DFT results

DFT (PBEsol) predicts that Li2Nb2Se3S in P3m1 (+1.5% uniaxial deformation along [11-20]) has a lowest zone-center optical phonon frequency (negative if imaginary) of 48.69 cm-1.

DFT (PBEsol) gives ZnO in F-43m (-0.8% uniaxial strain along [110]) a lowest zone-center optical phonon frequency (negative if imaginary) of 384.8 cm-1.

DFT (PBEsol) predicts that Ba4RhAsBrCl in P2/m (under uniaxial strain of +2% in the [010] direction, other dimensions fixed) has a lowest zone-center optical phonon frequency (negative if imaginary) of 30.70 cm-1.

PET-OMat-S (machine-learned potential) gives Pd2Ga3 in P-3m1 a lowest zone-center optical phonon frequency (negative if imaginary) of 75.84 cm-1.

CHGNet 0.3.0 (machine-learned potential) gives Ti6SeO5 in P-62m (under biaxial strain of -2% in the (10-10) plane) a lowest zone-center optical phonon frequency (negative if imaginary) of 25.19 cm-1.

r2SCAN+D3(BJ) predicts that PS2 in C2 has a lowest zone-center optical phonon frequency (negative if imaginary) of 37.75 cm-1.

DFT (r2SCAN) predicts that La4Ru4Si3Ge in I4mm (P = 1.5 GPa) has a lowest zone-center optical phonon frequency (negative if imaginary) of 84.88 cm-1.

SevenNet-0 (machine-learned potential) predicts that NbRu2Al in Fm-3m (-0.8% uniaxial deformation along [001]) has a lowest zone-center optical phonon frequency (negative if imaginary) of 27.78 cm-1.